Calculated properties

Crystal, System, Method, Remark, ΔE_ads (negative means binding) [eV]
"H2S on amorphous SiO2 carrying OSiMe3 and OH at 2.1 and 2.1 per nm², respectively", "non-dissociative adsorption, θ = 0.69 nm⁻²", ωB97M-V//r2SCAN+rVV10, "not checked against measurements; one small patch, and a learned potential made the glass; the surface is metastable, as it has a lower form", -0.34